marcasite-type NiAs2, (100) surface, 9.3 Å slab
functional: DFT (PBEsol)
mean density of states in a window of roughly ±0.2 eV centred on EF: 0.334 states/eV per atom

ullmannite-type PdSbS
functional: DFT (PBEsol)
mean density of states in a window of roughly ±0.4 eV centred on EF: 0.386 states/eV per atom

Zr2CSe (R-3m), neutral C vacancy defect, 28-atom cell, chemical potentials of the pure elements
functional: DFT (PBE)
remark: doubtful: it includes the strain energy of another functional's geometry
E_form: 3.12 eV

Mn2FeNi (P4mm)
functional: MEAM (force field)
remark: without LO-TO splitting
highest phonon wavenumber at q = 0 (without LO–TO splitting): 250 cm⁻¹

Mo3WSi8 (Immm), (010) surface, 11.7 Å slab
functional: r2SCAN+rVV10
workfunction: 4.65 eV

GaAlAsBi (R3m), (11-20) surface, 6.3 Å slab
functional: DFT (LDA)
mean density of states in a window of roughly ±0.2 eV centred on EF: 0.183 states/eV per atom

HfSbCl (P3m1), ultrathin sheet, 1-layer slab
functional: PET-MAD-S 1.6 (machine-learned potential)
remark: doubtful: it includes the strain energy of another functional's geometry
heat of formation: -0.91 eV per atom

Pt2GeSi (Pmma)
functional: SevenNet-l3i5 (machine-learned potential)
lowest zone-centre optic mode frequency (negative when imaginary): -45.76 cm⁻¹

HfTiSi3Ge (Cm)
functional: optB88-vdW
mean density of states in a window of roughly ±0.4 eV centred on EF: 0.307 states/eV per atom

scheelite ZrGeO4, neutral Ge vacancy defect, 24-atom cell, chemical potentials of the pure elements
functional: DFT (LDA)
remark: doubtful: it includes the strain energy of another functional's geometry
E_form: 11.49 eV

Al12P9Sb2As (Cm), neutral P vacancy (site 4 of 6), 24-atom cell
functional: WC
remark: doubtful
cell spin magnetic moment: 0.058 μB
maximum site-projected spin moment: 0.006 μB

Pb2STe (R-3m)
functional: DFT (r2SCAN)
remark: doubtful: it includes the strain energy of another functional's geometry
heat of formation: -0.58 eV per atom